Calculated properties

At the r2SCAN-D4//ωB97X-D3(BJ) level, the dissociative attachment of a free electron to OsO$_2$F (gas phase, products OsOF⁻ and O) (remark: not checked against measurements) shows a thermodynamic threshold energy at 0 K of 3.99 eV.
At the DFT (r2SCAN) level, interstitial Al in a-SiCN:H with 21 at.% H (q = +2, midgap Fermi level, mean over the most stable site in each supercell) (remark: not checked against measurements; the glass is a bond-switching model; the guest binds to a flaw of the glass in some cells; charge or spin leaves the guest in some cells; the glass settled further in some cells) shows a dissolution energy relative to bulk Al of -0.03 eV and a solution energy relative to a free Al atom of -3.62 eV.
At the DLPNO-CCSD(T)/CBS//B3LYP-D4 plus ωB97M-V/SMD solvation level, Si-Si bond oxidation by peracetic acid in water (Si cluster model Si(SiH$_3$)(OH)$_2$-SiH$_3$) (3 extra explicit H2O, [etchant] = 1 M, multistep oxidation pathway) (remark: this method missed its lab check; the change with temperature is unreliable) shows a common logarithm of the transition-state theory (TST) rate per bond per second in 1 molar etchant at 80 °C of -0.6.
At the r2SCAN with a full core hole level, the O atom (of those within 4 Å) whose 1s level changes most at an O vacancy (charge 0) in a-In$_2$O$_3$ (remark: such values missed their lab check; a learned potential made the glass; most sites may ionize in a larger cell; some sites aren't minima in HSE06; some sites include a lasting rearrangement of the glass) shows a mean shift of the O K-edge absorption onset relative to the same atom in the defect-free structure (12 sites) of -0.27 eV, a minimum signed shift among 12 sites of the O K-edge NEXAFS onset from that of the same atom in the defect-free cell of -0.80 eV, an O K-edge absorption onset shift relative to the same atom without the defect, maximum over 12 sites of 0.23 eV, a spread (1 s.d.) of the X-ray absorption onset shift at the oxygen K edge among 12 sites of 0.29 eV, a shift of the onset of the O K-edge absorption (relative to the same atom without the defect, mean over the 5 sites where it's bonded to 3 In) of -0.32 eV and a shift of the onset of the O K-edge absorption (relative to the same atom without the defect, mean over the 7 sites where it's bonded to 4 In) of -0.23 eV.
At the RPBE on r2SCAN geometries level, one impact of a neutral 4 eV Xe atom on pristine Pt(111) (configuration of maximum force on the projectile, approach at 45° from perpendicular, extrapolated incoming path passing two first-layer Pt atoms at 1.37 and 0.74 Å, target temperature 0 K) (remark: not checked against measurements; one trajectory, not a mean) shows a potential energy change ΔE$_{pot}$ from the resting slab and far-off projectile of 2.35 eV.
According to DFT (r2SCAN), shear displacement of 1/2[1-10] across the (111) slip plane in scandium trialuminide in Pm-3m (glide plane in the 2.36 Å interlayer gap) (remark: not checked against measurements) has an unstable stacking energy, atoms relaxed only perpendicular to the fault plane of 1042 mJ/m², a normalised shear displacement at the peak of the γ-line, out-of-plane relaxation only of 0.6, a maximum restoring stress, relaxation along the plane normal only of 10.09 GPa and a γ-surface energy at the full slip vector, atoms relaxed only perpendicular to the slip plane of 602 mJ/m².
According to PBE0-D3(BJ)/SMD//B3LYP-D4, the process HF + GeH$_2$F(SiH$_3$) → GeHF$_2$(SiH$_3$) + H$_2$ in the aqueous phase (1 molar in pure water, molecules treated as undissociated, explicit solvent omitted) (remark: checked against only a few measurements; the continuum hydrates HF too weakly) has a ΔG of reaction (25 °C) of -36.2 kJ/mol.
At the HSE06 ΔSCF on r2SCAN+rVV10 geometries level, an N atom (in C12H33HfN4; bonded to 2 C and Hf; one of 3 alike) of reacted Hf(NEtMe)4 (turned into C12H33HfN4 (with H from the slab, on O)) on amorphous Al$_2$O$_3$ surface with OH at an areal density of 7.2 nm⁻² (surface coverage 0.45 nm⁻²) (remark: not checked against measurements; one small patch, and a learned potential made the glass; the surface is metastable, as it has a lower form; other products may be lower) shows a N 1s core-electron binding energy (CEBE) relative to that of N with 2 C and one Hf as bonded neighbors in the free TEMAH molecule of 0.14 eV.